First-principles data

surface-fluorinated rutile-type SnO2(110) with an areal F density of 9.3 nm⁻², reaction Sn* + F* + CF3COOH(g) → Sn(CF3COO)* + HF(g) at a top Sn atom (originally bonded to 5 O and 1 F), 1.29 nm² surface cell | r2SCAN+rVV10 (remark: not checked against measurements; sensitive to the slab's thickness) | reaction energy of the ligand's uptake 0.09 eV
amorphous mixed oxide of indium, gallium and zinc in the atomic proportions 5:1:6, O atom (bonded to 4 In; 2.89 Å from the defect) at an O vacancy holding one H (charge +1; as H on metal; the missing O was bonded to 2 In and 2 Zn; nearest metals Zn at 1.7 Å, In at 2.0 Å, In at 2.6 Å, Zn at 2.8 Å and Zn at 3.0 Å) | r²SCAN (remark: not checked against measurements; a learned potential made the glass; without the cell's charged background, about 0.2 eV higher per unit of positive charge; with the core hole its sign may differ) | initial-state O 1s binding-energy shift (relative to its element's mean in the defect-free film) 0.07 eV | initial-state O 1s binding-energy shift (relative to the same atom without the defect) -0.09 eV
solid Cu(C5H2F7N2)2 (C5H2F7N2 has SMILES N=C(C(F)=C([NH-])C(F)(F)F)C(F)(F)F), crystal of discrete molecules packed in P-1, 4 f.u. in the primitive cell | rev-vdW-DF2 (remark: this method missed its lab check on differences between like compounds; melting and decomposition are ignored; this method overstates metal-organics' vapor pressures, on average over tenfold; this functional's sublimation energies depend on the pseudopotentials) | log10 of the vapor pressure in Pa (25 °C) -2.2 | log10 of the vapor pressure in Pa (50 °C) -0.7 | log10 of the vapor pressure in Pa (100 °C) 1.8 | log10 of the vapor pressure in Pa (150 °C) 3.6 | sublimation temperature at a vapor pressure of 1 Torr 382 K
NiSi (Pnma, No. 62), cleavage on the (110) plane, MnP-type lattice (b shortest, c longest axis), corrugated cut interlocking by 0.40 Å, Si-terminated on both faces | r²SCAN (remark: this cut was chosen for its relaxed work, and a flat one may break fewer bonds) | rigid separation energy (at a rigid opening of 0.15 Å) 0.133 J/m² | rigid separation energy (at a rigid opening of 0.3 Å) 0.444 J/m² | rigid separation energy (at a rigid opening of 0.45 Å) 0.842 J/m² | rigid separation energy (at a rigid opening of 0.6 Å) 1.270 J/m² | rigid separation energy (at a rigid opening of 0.8 Å) 1.836 J/m² | rigid separation energy (at a rigid opening of 1.05 Å) 2.488 J/m²
CH3CH(CH3)OH* → CH3CH(CH3)O* + H* on ethylbenzene-precovered Ru(0001) (1.3 molecules/nm²), 1.59 nm² cell, PhEt: ethylbenzene | optB88-vdW//rev-vdW-DF2 (remark: the same calculation in rev-vdW-DF2 missed its lab check on clean surfaces' barriers) | activation barrier from the adsorbed reactant 0.63 eV
gaseous NbF5, name: niobium pentafluoride | G0W0@ωB97X-D3(BJ)//ωB97X-D3(BJ) (remark: not checked against measurements) | binding energy of occupied level 7 (counted from the highest, with levels of like energy grouped) 36.2 eV | binding energy of occupied level 8 (counted from the highest, with levels of like energy grouped) 37.0 eV | binding energy of occupied level 9 (counted from the highest, with levels of like energy grouped) 37.7 eV
wurtzite Zn0.67Mg0.33O doped with 16.7% Ca on the cation sites, 0 GPa, one Zn24Mg16Ca8O48 quasirandom supercell, lowest of the unconstrained ferroelectric switching paths found, 48 formula units | r2SCAN+rVV10 | volume per cation site (at the transition state) 24.08 Å³ | c/a ratio (at the transition state) 1.327 | calculated band gap (at the transition state) 2.37 eV
amorphous mixed oxide of indium, gallium and zinc in the atomic proportions 5:1:3, O atom (bonded to 2 In and 2 Zn; 2.04 Å from the defect) at an O vacancy (charge +2; the missing O was bonded to 2 In and 1 Ga; nearest metals In at 1.4 Å, In at 2.5 Å, Zn at 2.9 Å, Ga at 3.0 Å and Zn at 3.3 Å) | LAK on r2SCAN geometries (remark: such values missed their lab check; a learned potential made the glass; includes a lasting rearrangement of the glass) | quadrupole coupling C_Q of ¹⁷O -1.65 MHz
amorphous In-Ga-Zn oxide (In:Ga:Zn = 2:3:1), H atom (of a hydroxyl; nearest O at 0.970 and 2.73 Å; its O has Ga at 1.90 Å (which has 4 O), In at 2.25 Å (6 O), Zn at 2.25 Å (5 O)) at an O vacancy holding two H (charge +2; as one H on metal and a hydroxyl; the missing O was bonded to 1 In, 2 Ga and 1 Zn; nearest metals Ga at 1.8 Å, Ga at 2.3 Å, In at 2.4 Å, Zn at 2.8 Å and Ga at 3.4 Å) | r²SCAN (remark: such values missed their lab check, which had only other elements; a learned potential made the glass) | quadrupole coupling C_Q of ²H 0.289 MHz | field-gradient asymmetry η 0.02
GaN, Mn dopant on a Ga site complexed with interstitial N (Mn_Ga–N_i), charge -1, spin 2, about Cs symmetry, nucleus: Mn with 5 N at 1.92 to 2.12 Å, part of the defect and with the most spin | r2SCAN on HSE06 geometries | net spin on the atom (in its Voronoi cell) 3.806 electrons
amorphous Ga-Zn-O with Ga:Zn = 2:1, O atom (bonded to 2 Ga and 1 Zn; 3.09 Å from the defect) at an O vacancy (charge 0; the missing O was bonded to 2 Ga and 2 Zn; nearest metals Ga at 1.6 Å, Ga at 1.8 Å, Zn at 2.5 Å, Zn at 2.6 Å and Zn at 2.8 Å) | LAK on r2SCAN geometries (remark: such values missed their lab check; a learned potential made the glass) | quadrupole coupling C_Q of ¹⁷O 5.39 MHz
Al(CH3)F* → AlF* + CH3* on Al-terminated NiAl(100) | harmonic transition-state theory on rev-vdW-DF2 (remark: this method missed its lab check on barriers) | log10 of the forward rate constant in s⁻¹ (200 °C) 6.8 | log10 of the forward rate constant in s⁻¹ (300 °C) 7.8 | log10 of the forward rate constant in s⁻¹ (400 °C) 8.5 | log10 of the backward rate constant in s⁻¹ (300 °C, per site at unit coverages) 4.8
hydroxylated (101) face of α-cristobalite SiO2 with 4.9 OH nm⁻² present as single silanols, band of the torsion of OH bonded to Si (mixed with the skeletal bend at B bonded to three O; one mode per cell) at the reacting site after the step B-O-H* + Hf(NMe2)4 → B-O-Hf(NMe2)3* + HNMe2 (earlier: BCl3 binds at O-H and loses Cl as HCl, then H2O replaces the grafted group's Cl with OH, releasing HCl (twice)), cell area 1.6 nm² | rev-vdW-DF2 (remark: not checked against measurements; the product may have lower forms; less sure, as it couples to atoms that were held) | infrared intensity (per cell, field normal to the surface) 19 km/mol
amorphous mixed oxide of indium, gallium and zinc in the atomic proportions 1:1:2, O atom (bonded to 1 In, 1 Ga and 1 Zn; 3.37 Å from the defect) at an O vacancy (charge +2; the missing O was bonded to 1 Ga and 2 Zn; nearest metals Zn at 2.4 Å, Zn at 2.5 Å, Ga at 3.0 Å, Zn at 3.1 Å and Ga at 3.3 Å) | HSE06 on r2SCAN geometries (remark: such values missed their lab check; a learned potential made the glass) | quadrupole coupling C_Q of ¹⁷O 4.89 MHz
a single Ti adatom on Cu(111) under 3% of biaxial compression | GGA-PBEsol (remark: not checked against measurements) | hopping diffusion barrier in the easiest direction 0.005 eV
CTa2 (P-3m1, No. 164), Os diffusion by exchange with a vacancy, substituting for Ta, as a complex with a vacant Ta site | r²SCAN (remark: not checked against measurements) | solute-vacancy binding energy (positive if they attract) 0.48 eV